HSE06 + one-dimensional multiphonon theory gives a pair made of a missing oxygen atom and magnesium at the zinc position in ZnO (net spin 0 μB at charge +2 and 1 μB at charge +1) (remark: one charge is never the lowest (negative U); the pair isn't bound at some charges; from an extrapolated curve; near or past the s-wave limit, so it only shows fast capture; such values missed their lab check badly, and real capture can be far faster) an electron capture cross-section σ_n at 300 K via direct multiphonon emission, defect charge q = +2 before capture of 6.4e-13 cm², an electron capture cross-section σ_n at 150 K via direct multiphonon emission, defect charge q = +2 before capture of 2.2e-13 cm², an electron capture cross-section σ_n at 450 K via direct multiphonon emission, defect charge q = +2 before capture of 8.6e-13 cm², an electron capture coefficient C_n at 300 K by direct multiphonon capture, initial charge state +2 of 1.5e-05 cm³/s and an E_a of the electron capture cross section around 300 K, defect initially in charge state +2 of 0.03 eV. HISS + one-dimensional multiphonon theory with HSE06 coupling predicts that a vacancy of Ga next to interstitial H in zinc-blende GaAs [F-43m] (net spin 2 μB at charge 0 and 1 μB at charge -1) (remark: the spin is unsure; the carrier changes its orbital on the way; from an extrapolated curve; near or past the s-wave limit, so it only shows fast capture; such values missed their lab check badly, and real capture can be far faster) has a direct multiphonon hole capture cross-section at 300 K, charge state -1 of 2.4e-13 cm². HISS + one-dimensional multiphonon theory with HSE06 coupling predicts that a pair made of a substitutional indium impurity and a substitutional gallium impurity in Ge (net spin 1 μB at charge -1 and 0 μB at charge -2) (remark: the pair isn't bound at some charges; from an extrapolated curve; other routes probably dominate; such values missed their lab check badly, and real capture can be far faster) has a direct multiphonon hole capture cross-section at 300 K, charge state -2 of 1.1e-16 cm². HSE06 + one-dimensional multiphonon theory gives a pair made of interstitial hydrogen and chlorine at the carbon position in 4H-SiC (on the quasi-cubic site of C, net spin 1 μB at charge +1 and 0 μB at charge 0, in a metastable form at charge 0) (remark: depends on the cell's size; near or past the s-wave limit, so it only shows fast capture; such values missed their lab check badly, and real capture can be far faster) an electron capture cross-section σ_n at 300 K via direct multiphonon emission, defect charge q = +1 before capture of 2.4e-13 cm², an electron capture cross-section σ_n at 150 K via direct multiphonon emission, defect charge q = +1 before capture of 4.5e-13 cm², an electron capture cross-section σ_n at 450 K via direct multiphonon emission, defect charge q = +1 before capture of 1.7e-13 cm², an electron capture coefficient C_n at 300 K by direct multiphonon capture, initial charge state +1 of 4.7e-06 cm³/s and an E_a of the electron capture cross section around 300 K, defect initially in charge state +1 of -0.02 eV. DD-r2SCAN + one-dimensional multiphonon theory with HSE06 coupling predicts that a vacancy of Hf next to interstitial H in monoclinic HfO2 [P21/c] (net spin 0 μB at charge +1 and 1 μB at charge 0, in a metastable form at charge +1) (remark: may be a broken-symmetry spin state; the host also self-traps holes; from an extrapolated curve; near or past the s-wave limit, so it only shows fast capture; such values missed their lab check badly, and real capture can be far faster) has a direct multiphonon hole capture cross-section at 300 K, charge state 0 of 2e-14 cm². r2SCAN + one-dimensional multiphonon theory with HSE06 coupling predicts that an aluminum antisite on the nitrogen site in AlN (net spin 1 μB at charge +3 and 0 μB at charge +2, in a metastable form at charge +2) (remark: one charge is never the lowest (negative U); the repulsion is overstated; such values missed their lab check badly, and real capture can be far faster) has a direct multiphonon hole capture cross-section at 300 K, charge state +2 of 1.9e-24 cm². HSE06 + one-dimensional multiphonon theory gives a pair made of indium at the gallium position and iron at the gallium position in GaN (net spin 4 μB at charge +1 and 5 μB at charge 0) (remark: from an extrapolated curve; such values missed their lab check badly, and real capture can be far faster) a direct multiphonon hole capture cross-section at 300 K, charge state 0 of 1.9e-15 cm², a direct multiphonon hole capture cross-section at 150 K, charge state 0 of 1.8e-15 cm², a direct multiphonon hole capture cross-section at 450 K, charge state 0 of 2.1e-15 cm², a hole capture coefficient C_p at 300 K by direct multiphonon capture, initial charge state 0 of 1.9e-08 cm³/s and an apparent activation energy E_σ for hole capture at charge 0, from the cross-section near 300 K of 0.01 eV. r2SCAN + one-dimensional multiphonon theory with HSE06 coupling gives cobalt at the yttrium position in C-type Y2O3 (on the Y site with 6 O neighbours at a mean 2.28 Å, net spin 3 μB at charge -1 and 2 μB at charge -2, in a metastable form at charge -1) (remark: a real capture probably passes through an excited state; one vibration describes it poorly; the carrier changes its orbital on the way; from an extrapolated curve; such values missed their lab check badly, and real capture can be far faster) an electron capture cross-section σ_n at 300 K via direct multiphonon emission, defect charge q = -1 before capture of 1e-18 cm².